Computed values

| Compound | Space group | System | Functional | Remark | Result |
|---|---|---|---|---|---|
| CSi4 | R-3m | - | PW91 | - | near-Fermi-level density of states (DOS, window half-width ≈ 0.2 eV) 0.150 states/eV per atom |
| tin cadmium selenide SnCdSe2 | - | 2D sheet, +3% uniaxial strain along the shortest lattice vector | r2SCAN meta-GGA | doubtful | VBM depth below vacuum 5.68 eV |